First-principles data

Crystal	Space group	Case	Functional	Remark	Result
Fe7GaAl4	#164	(10-10) surface plane, 7.0 Å film	DFT-LDA	doubtful: the cells may differ in a second way, such as a distortion that only some of them made, so their differences needn't come from the stated change	density of states N(E) averaged over approximately EF ± 0.2 eV 0.870 states/eV per atom; spin polarisation of the electronic states near the Fermi level -41.30 %; highest spin magnetic moment among all atomic sites 2.478 Bohr magnetons
Ba2In2Bi2P	#12	(010) surface plane, 10.8 Å film	HSE06 hybrid DFT	doubtful	density of states N(E) averaged over approximately EF ± 0.2 eV 0.248 states/eV per atom
MgNi	P63/mmc	(10-10) surface, 4.3 Å film	HSE06 hybrid DFT	-	density of states N(E) averaged over approximately EF ± 0.2 eV 0.304 states/eV per atom
Ti2MoAl	#123	(110) surface plane, 11.4 Å film	r2SCAN meta-GGA	-	density of states N(E) averaged over approximately EF ± 0.2 eV 0.924 states/eV per atom
CoAg3Cu2	#12	(100) surface plane, 12.3 Å film	r²SCAN+rVV10	-	density of states N(E) averaged over approximately EF ± 0.2 eV 0.359 states/eV per atom; spin polarisation of the electronic states near the Fermi level -25.24 %; highest spin magnetic moment among all atomic sites 1.929 Bohr magnetons
CuO2	R-3m	sheet, 1 layer	PBEsol+D3(BJ)	-	density of states N(E) averaged over approximately EF ± 0.2 eV 1.650 states/eV per atom
Ni5Al	#189	(10-10) surface plane, 3.7 Å film	DFT-LDA	-	density of states N(E) averaged over approximately EF ± 0.2 eV 1.631 states/eV per atom; spin polarisation of the electronic states near the Fermi level -64.04 %; highest spin magnetic moment among all atomic sites 0.502 Bohr magnetons
Mg3RuRh2Sn3	#189	(10-10) surface plane, 13.0 Å film	rMS-RPBEl	-	density of states N(E) averaged over approximately EF ± 0.2 eV 0.534 states/eV per atom
Au7In6Sb2	P-3m1	(0001) surface, 18.7 Å film	r2SCAN meta-GGA	doubtful	density of states N(E) averaged over approximately EF ± 0.2 eV 0.390 states/eV per atom
CaInN	#129	-	HSE06 hybrid DFT	-	density of states N(E) averaged over approximately EF ± 0.2 eV 0.100 states/eV per atom
Pt3Bi4Te2	#157	(10-10) surface plane, 6.1 Å film	HSE06 hybrid DFT	-	density of states N(E) averaged over approximately EF ± 0.2 eV 0.414 states/eV per atom
CrCo3	-	(0001)-oriented film, about 8 Å thick, with Ni for the outermost Co	DFT (PBEsol)	doubtful	density of states N(E) averaged over approximately EF ± 0.2 eV 1.315 states/eV per atom; spin polarisation of the electronic states near the Fermi level -4.91 %; highest spin magnetic moment among all atomic sites 1.400 Bohr magnetons